ReTaSi in Pnma, No. 62 by r²SCAN => density 14.45 g/cm³, signed distance to the hull of all other phases (positive above) 98 meV/atom, cohesive energy Ec 7.17 eV atom⁻¹, N(EF) 0.49 per eV per atom
Sc3PTe3 in P21/m, No. 11 by r2SCAN+rVV10 => density 5.03 g/cm³, signed distance to the hull of all other phases (positive above) 62 meV/atom, cohesive energy Ec 4.84 eV atom⁻¹, N(EF) 0.17 per eV per atom
MoWB in Fmmm, No. 69 by r²SCAN => density 13.13 g/cm³, signed distance to the hull of all other phases (positive above) 50 meV/atom, N(EF) 0.61 per eV per atom
MnCoY2O6 in P21/c, No. 14 by r²SCAN => density 5.91 g/cm³, signed distance to the hull of all other phases (positive above) -10 meV/atom, cohesive energy Ec 6.16 eV atom⁻¹
GaNi2Tb6 in Immm, No. 71 by r²SCAN => density 8.57 g/cm³, signed distance to the hull of all other phases (positive above) 6 meV/atom, N(EF) 0.83 per eV per atom
Ba5As2O2 in Ima2, No. 46 by r2SCAN+rVV10 => density 5.05 g/cm³, signed distance to the hull of all other phases (positive above) 21 meV/atom, cohesive energy Ec 4.56 eV atom⁻¹
Ge2SiSe6 in C2/c, No. 15 by r2SCAN+rVV10 => density 4.48 g/cm³, signed distance to the hull of all other phases (positive above) 51 meV/atom, cohesive energy Ec 3.56 eV atom⁻¹
GeSiO4 in Cmmm, No. 65 by r²SCAN => density 5.35 g/cm³, signed distance to the hull of all other phases (positive above) 95 meV/atom, cohesive energy Ec 5.64 eV atom⁻¹
Pb4Na15 in I-43d, No. 220 by r²SCAN => density 3.39 g/cm³, signed distance to the hull of all other phases (positive above) -22 meV/atom, cohesive energy Ec 1.66 eV atom⁻¹, N(EF) 0.45 per eV per atom
W4Ta5 in I4/mmm, No. 139 by r²SCAN => density 17.87 g/cm³, signed distance to the hull of all other phases (positive above) 8 meV/atom, cohesive energy Ec 8.05 eV atom⁻¹, N(EF) 0.83 per eV per atom
AlLa3C3 in Pnma, No. 62 by r²SCAN => density 6.13 g/cm³, signed distance to the hull of all other phases (positive above) 187 meV/atom, cohesive energy Ec 5.65 eV atom⁻¹, N(EF) 0.07 per eV per atom
GaSmSb2 in C2221, No. 20 by r2SCAN+rVV10 => density 7.46 g/cm³, signed distance to the hull of all other phases (positive above) 55 meV/atom, N(EF) 0.20 per eV per atom [experimental value: density 7.467 g/cm³ (orthorhombic, single crystal, calculated from lattice parameters, X-ray)]
ZrMgO3 in R3c, No. 161 by r2SCAN+rVV10 => density 4.77 g/cm³, signed distance to the hull of all other phases (positive above) 56 meV/atom, cohesive energy Ec 6.69 eV atom⁻¹
Nb3TaTe8 in P-6m2, No. 187 by r2SCAN+rVV10 => density 7.45 g/cm³, signed distance to the hull of all other phases (positive above) 11 meV/atom, cohesive energy Ec 4.57 eV atom⁻¹, N(EF) 0.45 per eV per atom
cubic ScN, no spin by r2SCAN+rVV10 => density 4.33 g/cm³, cohesive energy Ec 6.75 eV atom⁻¹ [experimental value: ScN (B1, Fm-3m): density 4.21 g/cm³; ScN (rock-salt, Fm-3m): cohesive energy 6.7 eV per atom]
Pb3AuRb in I4mm, No. 107 by r2SCAN+rVV10 => density 9.46 g/cm³, signed distance to the hull of all other phases (positive above) 2 meV/atom, cohesive energy Ec 3.01 eV atom⁻¹, N(EF) 0.47 per eV per atom